wurtzite AlN (space group P63mc), B on Al's site next to interstitial H, charge -1; r²SCAN; N Bader charge (mean of 3 atoms, 1.8 Å from defect centre) -2.31 e; Al Bader charge (mean of 2 atoms, 2.1 Å from defect centre) 2.40 e; Al Bader charge (mean of 2 atoms, 2.6 Å from defect centre) 2.39 e; N Bader charge (mean of 3 atoms, 2.6 Å from defect centre) -2.38 e; QTAIM charge of a single Al atom 3.1 Å away from the defect centre 2.40 e; Al Bader charge (mean of 2 atoms, 3.3 Å from defect centre) 2.40 e
HfCa₂O₄ (space group Pbca, no. 61); DFT-LDA; ε_s (at 0 K) 18
bare, unpassivated (0001) surface of the α polymorph of Al₂O₃, surface Al atom (bonded to 3 O, and to F of the adsorbate; 0.2 Å above the adsorbate-free surface's top heavy atom) beside intact adsorbed CF4, coverage 0.73 × 10¹⁴ cm⁻²; PBEsol ΔSCF on r2SCAN+rVV10 geometries (remark: its lab check passed, but had no case like this); Al 2p3/2 CLS relative to the substrate component 0.48 eV
diamond (C), (As_C + Hᵢ) complex, net charge 0 e; r²SCAN (remark: such values missed their lab check); mean initial-state C 1s binding energy shift of 3 atoms at 1.8 Å from the defect centre, relative to the pristine crystal -0.76 eV; mean initial-state C 1s binding energy shift of 3 atoms at 2.0 Å from the defect centre, relative to the pristine crystal 0.13 eV; mean initial-state C 1s binding energy shift of 3 atoms at 2.3 Å from the defect centre, relative to the pristine crystal 0.07 eV; initial-state C 1s core-level shift ΔE_B with respect to the perfect crystal for the atom at 2.6 Å from the defect centre -0.69 eV; mean initial-state C 1s binding energy shift of 4 atoms at 2.7 Å from the defect centre, relative to the pristine crystal 0.12 eV; initial-state C 1s core-level shift ΔE_B with respect to the perfect crystal for the atom at 3.3 Å from the defect centre 0.19 eV
pair of neutral N and Al atoms in vacuum, lowest state found, E(AB) − E(A) − E(B); scalar-relativistic LDA (remark: not checked against measurements); interaction potential at an internuclear distance of 0.3 Å 974.6 eV; interaction potential at an internuclear distance of 0.35 Å 675.0 eV; interaction potential at an internuclear distance of 0.4 Å 476.1 eV; interaction potential at an internuclear distance of 0.45 Å 342.1 eV; interaction potential at an internuclear distance of 0.5 Å 250.5 eV; interaction potential at an internuclear distance of 0.6 Å 142.0 eV
hydroxylated m-ZrO₂(1̄11) surface (4.5 bridging OH/nm²), reaction [C6H6N]* + MoCl5 → Cl* + [C6H6N]MoCl4 at a full inhibitor layer of aniline (bound by aniline + OH* → C6H6N* + H2O; 2.3 per nm²), less one molecule per cell,, simulation cell cross-section 1.33 nm²; rev-vdW-DF2//r2SCAN+rVV10 (remark: not checked against measurements; other bonds change too); reaction energy from the separated reactants to the separated products -0.49 eV
S at the coherent twin boundary of a Σ3 (111)[11̄0] symmetric tilt bicrystal of fcc Cu, Cu-site substitution, solute areal density 1.51 nm⁻²; r2SCAN + Landauer transport (remark: this method missed its lab check on pure metals' clean boundaries; the solute hardly binds there; the solute's site lies off the boundary plane; may not be converged); ΔRA relative to the clean boundary 0.222 fΩ m²; specific resistance (resistance × area) 0.247 fΩ m²; mean electron reflectance 21.6 %; conductance per area from the Landauer formula 0.8753 ×10¹⁵ S/m²
AlIr (space group Pm3̄m, no. 221), F at a vacancy trap on the Ir sublattice, F coordination: 6 Al, incl. E_f(V_Ir) vs. elemental Ir, F source: F₂ gas; RPBE on rescaled r2SCAN geometries (remark: not checked against measurements; the real crystal is probably full of vacancies, unlike this ideal one); energy of solution ΔE_sol (ZPE not included) -0.67 eV; solution energy with zero-point vibrational energy (ZPVE) evaluated at the r2SCAN level -0.66 eV
SiMeCl3 adsorbed on Ru(0001), with a full layer of H in fcc hollows, coverage 0.99 per nm², intact; vdW-DF2 (remark: not checked against measurements); adsorption energy, negative when adsorption is favourable -0.38 eV
amorphous Si2N2O with 1.7 NH2, 3.4 OH and 3.4 NH per nm², reaction Ru(tmm)(CO)3 → Ru(tmm)(CO)2* + CO (Ru(tmm)(CO)3 = tricarbonyl(trimethylenemethane)ruthenium) at a full inhibitor layer of (dimethylamino)trimethylsilane (bound by SiMe3(NMe2) + H* → SiC3H9* + C2H7N; 2.5 per nm²), less one molecule per cell,, 1.18 nm² cell, gas at 10 Pa; transition-state theory on optB88-vdW//r2SCAN+rVV10 (remark: not checked against measurements; its edge-sharing tetrahedra may be unusually reactive; one patch of a glass that a learned potential made; the slab has a lower form; with estimated vibrations); activation energy of the reaction from the adsorbed state, from the local Arrhenius slope at 250 °C 1.78 eV; log10 of the forward rate constant from the adsorbed state (s⁻¹) at 250 °C -3.4; log10 k_r (reverse reaction, k_r in s⁻¹) at 250 °C 7.9; E_a,des of the gaseous product at 250 °C (Arrhenius) 0.32 eV; log10[k_des(product) (s⁻¹)] at 250 °C 10.3; log10 of the reaction probability at 250 °C -14.5
NiTaB₂ (space group Pnma, no. 62), crystal structure from r2SCAN, cell edges b, a, c in order of increasing length; r2SCAN + spin-orbit coupling + Boltzmann transport with a constant relaxation time (remark: the same calculation in r2SCAN missed its lab check on Hall coefficients for a constant mean free path; a component's sign depends on the scattering that is assumed; so anisotropic that a polycrystal's value can lie far from the mean); low-field Hall coefficient R_0 for H ∥ a at T = 295 K 0.529 ×10⁻¹⁰ m³/C; 295 K ordinary Hall coeff. (low field, B along b, − for electrons, + for holes) 8.83 ×10⁻¹⁰ m³/C; normal Hall coefficient at 295 K in a weak magnetic field parallel to c (negative for n-type conduction) -0.553 ×10⁻¹⁰ m³/C; ordinary Hall coefficient R_0 in the weak-field limit at 295 K, averaged over directions (negative for electron-like carriers) 2.94 ×10⁻¹⁰ m³/C
SiHCl₃* → SiCl₃* + H* step on ruthenium/silicon-terminated CsCl-type RuSi(110); optB88-vdW//rev-vdW-DF2 (remark: not checked against measurements); reaction energy for separately adsorbed reactants and products -1.22 eV